Crystal & Space group & Case & Functional & Remark & Result & measured \\
\hline
Zr3Se2 & I4/mmm & - & rVV10 & - & lowest q = 0 optical phonon frequency ν_opt (minus sign if imaginary) 77.55 cm^-1 & - \\
Nb₃VSe₁₀ & Pm, No. 6 & - & r2SCAN & - & cell volume per atom 28.0 A^3/atom & - \\
CaRuCuSi₂ & I4̄m2, No. 119 & - & PET-OMat-S (machine-learned potential) & - & K_0 104 GPa & - \\
HfPt₂S₂Se₄ & P3m1, No. 156 & - & r²SCAN+D3(BJ) & - & cell volume per atom 21.8 A^3/atom & - \\
C₈H₆N₂O₂Se₄ & P1̄, No. 2 & -0.8% equibiaxial strain in (100) & r²SCAN+D3(BJ) & doubtful & m_e* 0.68 m0 & - \\
Ga2Al2Te5Se & P1 & - & r2SCAN & - & m_e* 0.24 m0 & - \\
3R-copper indium oxide & - & shear strain of +4.5% between the [11̄00] and [112̄0] directions & HSE06 & doubtful: the k-points may have missed a band edge, or a crossing of bands & theoretical bandgap 1.69 eV & - \\
V₉Nb₄ & R3̄m, No. 166 & - & r2SCAN & - & density of states within about 0.4 eV of the Fermi energy 1.128 states/eV per atom & - \\
ordered Cd₀.₇₅Zn₀.₂₅O & Cmmm, No. 65 & - & MACE-MPA-0 (machine-learned potential) & - & cell volume per atom 12.8 A^3/atom & - \\
CoNi₄Cu₃ & P2/m, No. 10 & - & PBEsol & - & shortest bond length from Co to its first coordination sphere 2.420 Å; largest Co–ligand distance in the first coordination shell 2.496 Å & - \\
TaMoSi2C4 & P3m1 & - & r²SCAN+SOC & - & ΔH_f 0.12 eV per atom & - \\
B3 magnesium selenide & - & +3% (001) biaxial strain, out-of-plane dimension fixed & mBJ & - & energy at which optical absorption first reaches 10 per micrometre 4.762 eV; reflectance (589 nm) 12.09 %; n(589 nm) 2.066; k at 589 nm 0.000; n(193 nm) 2.381; k at 193 nm 1.945 & unstrained MgSe (phase not stated): refractive index 2.42 (at 589 nm) \\
KAg₂PO₄ & I4̄2m, No. 121 & - & MACE-MPA-0 (machine-learned potential) & - & cell volume per atom 15.3 A^3/atom & - \\
C₈H₂₆Al₂N₄ & P1̄, No. 2 & under 1.5 GPa & r²SCAN+D3(BJ) & doubtful: the cell isn't fully relaxed & cell volume per atom 7.4 A^3/atom & - \\
Sc3Cd2In & P4/mmm & +2.4% biaxial strain in the (100) plane & r2SCAN & - & cell volume per atom 22.4 A^3/atom & - \\
Ta₇Mo & I4/mmm, No. 139 & +1.5% equibiaxial strain in (001) & r2SCAN & - & lattice constant a 4.717 Å; lattice parameter c 12.91 Å; D_calc 15.75 g cm⁻³; mean nearest-neighbour distance 2.843 Å; shortest bond length from Ta to its first coordination sphere 2.838 Å; largest Ta–ligand distance in the first coordination shell 3.336 Å & - \\